Q: What does HSE06 give for the point defect Ta(Hf) in ordered Hf0.5Zr0.5O2 (Cmmm) (remark: spin-orbit coupling matters here, and is left out; less sure for a partly filled d or f shell; a charge may not be stable; the carriers may be the host's own; the host's gap may be too narrow; this method missed its lab check)?
A: The (0/-3) thermodynamic transition level above the valence band edge is 5.14 eV and the (0/-3) thermodynamic transition level below the conduction band edge is 0.18 eV.

Q: What does RPBE//rev-vdW-DF2 give for Ta(CO)3(a) → Ta(CO)2(a) + CO(a) at the Al-terminated Al3Ta(110) surface (remark: this method puts whole depositions too far uphill)?
A: The energy of reaction with all species adsorbed separately is 1.03 eV.

Task: estimate the DD-RSH-CAM result for interstitial Zn in Cu2O (Pn-3m) (remark: the guest may have taken a host atom's site; this charge state isn't settled).
Answer: r_min(Zn–O), charge state q = +2 1.86 Å

Task: estimate the ωB97M-V//PBE0-D3(BJ) result for the gas-phase reaction [Sc(SiH3)3]2 → 2 Sc(SiH3)3 (remark: not checked against measurements; unsure, as CCSD(T) disagrees).
Answer: reaction enthalpy for dissociation at 298 K 346.0 kJ/mol, ΔG_rxn at 298 K and 1 bar 259 kJ/mol, ΔG_rxn at 500 K and 1 bar 204 kJ/mol and ΔG_rxn at 700 K and 1 bar 151 kJ/mol

Q: What does transition-state theory on optB88-vdW//r2SCAN+rVV10 give for the reaction O-H* + Ru(chd)(CO)3 → O-Ru(CO)3(chd·H)* (Ru(chd)(CO)3 = tricarbonyl(1,3-cyclohexadiene)ruthenium) at a full inhibitor layer of acetic acid (bound by AcOH + OH* → C2H3O2* + H2O; 3.4 per nm²), less one molecule per cell, on OH-terminated amorphous SiO2 (4.1 OH nm⁻²) (1.45 nm² periodic slab, gas held at 10 Pa) (remark: not checked against measurements; an unconfirmed saddle; one patch of a glass that a learned potential made; the slab has a lower form; with estimated vibrations)?
A: The log10 k_fwd (k_fwd in s⁻¹, adsorbed reactant) at 250 °C is 0.0.

Task: estimate the PBEsol at r2SCAN's lattice result for the (C(Si)–Cl(i)) defect complex in silicon-I (-1 charge state, slightly distorted from C3v to Cs).
Answer: ⟨d(C–Si)⟩ (defect C, 3 neighbors, 64-site cell, 1 k-point) 1.910 Å and bond length r(Cl–Si) at the defect centre (64-site cell, one-point Brillouin-zone sampling) 2.078 Å

Task: estimate the LDA result for P21/c-phase HfO2 with 6.25% of cation sites La, 6.25% of cation sites Al and 3.12% of O sites vacant to compensate charge (0 GPa, Hf28La2Al2O62 quasirandom supercell, single configuration) (remark: linear only in small fields).
Answer: mean static dielectric constant at fixed strain 19.3, smallest principal component of the clamped static dielectric tensor 16.5, intermediate principal static dielectric constant at constant strain 19.8 and highest principal component of the static clamped-strain permittivity 21.7

Q: What does r2SCAN+rVV10 give for the reaction Si-O + H2O → Si-OH + H-O of one molecule with one Si-O bond in fluorosilicate glass (SiOF) with 7% F (modelled as Si36F8O68) (at one 1.63 Å bond picked as typical, with the attacked Si bonded to 4 O, and the leaving O to 2 Si at an angle of 130° to the bond) (remark: not checked against measurements; the glass is a bond-switching model)?
A: The energy of the pre-reaction complex relative to the gas-phase molecule and the bare glass is 0.25 eV.

Q: What does r2SCAN+rVV10 give for a free-standing (101) film of 5 cation layers cut from tetragonal (P42/nmc) HfO2 (indexed on a 3.6 × 3.6 × 5.2 Å cell, with 3 H2O taken up on each face per 45 Å² cell) (remark: not checked against measurements; it may have no barrier to the lower form; only metastable)?
A: The mean metal–ligand bond distance ⟨d⟩ in metal layer 1 numbered from the surface and averaged over the two faces is 2.105 Å, the mean metal–ligand bond distance ⟨d⟩ in metal layer 2 numbered from the surface and averaged over the two faces is 2.124 Å and the mean metal–ligand bond distance ⟨d⟩ in metal layer 3 numbered from the surface and averaged over the two faces is 2.134 Å.

Q: What does LAK on r2SCAN geometries give for a Zn atom (bonded to 4 O at 1.99 to 2.04 Å) in amorphous gallium-zinc oxide (2:1 Ga:Zn) (undefected host, quenched structure no. 1) (remark: such values missed their lab check; a learned potential made the glass)?
A: The ⁶⁷Zn quadrupole coupling constant (C_Q) is -10.0 MHz.

Task: estimate the r2SCAN result for L12 YPd3 (Pm-3m) (r2SCAN structure).
Answer: average Fermi velocity 7.58 ×10⁵ m/s

Task: estimate the r2SCAN + a Boltzmann-Landauer line model result for a polycrystalline L12 Al3Sc interconnect line with a 1 nm nonconducting liner (trench twice as deep as wide, 295 K, diffuse walls, grain length a third of the conductor's width) (remark: not checked against measurements; some of the line model's inputs missed their lab checks; the grain boundaries' resistance may depend on the cell).
Answer: normalized line resistance R/L for a 12 nm trench width 3080 Ω/μm